With r2SCAN meta-GGA, we obtain for Fe₅Ir₃ (space group Cmmm, #65) a cell volume per atom of 13 Å3/atom.